1. gas-phase dissociative ionization e⁻ + MoCp(OH)2 → MoCp(OH) + OH⁺ + 2 e⁻: CCSD(T)//ωB97X-D3(BJ) (remark: not checked against measurements; a ground state's spin is unsure) thermodynamic threshold energy at 0 K 16.67 eV
2. parallel-plate capacitor of wurtzite-type Al0.86Sc0.14N(0001) with both Ir(111) plates grounded, 8 cation layers thick, ordered alloy with minority cations in zigzag chains, fcc Ir strained to match the film, abrupt interfaces, single domain: RPBE on r²SCAN+rVV10 geometries (remark: the same calculation in r2SCAN+rVV10 missed its lab check; includes any change in the interface's bonding) change in electron Schottky barrier height on polarization reversal (P away from minus toward the electrode) -0.30 eV
3. SiH4 adsorbed on Ru/Si-terminated CsCl-type RuSi(110) precovered with 14.4 F per nm², periodic surface cell of 0.97 square nanometres: rev-vdW-DF2 (remark: the surface itself rearranges; an adsorbed state may be short-lived; only a state on top of the layer, and a chemisorbed one may have been missed; it may split as it lands; the layer has a lower arrangement that the search missed; may include a further rebuilding of the surface; the layer is metastable) total net Bader charge summed over the adsorbate atoms 0.03 e, adsorbate-induced work function change -0.04 eV, highest unscaled harmonic adsorbate frequency ω_max 2188 cm-1
4. zinc-blende BN, Gd_B defect, μi = μi(pure element) for every species: r²SCAN with HSE06 band edges (remark: not converged with the cell's size; the guest's 4f shell is frozen; not checked against measurements) defect formation energy with EF halfway between the VBM and CBM 10.85 eV, favoured charge state with the Fermi energy at the middle of the band gap 0.00 e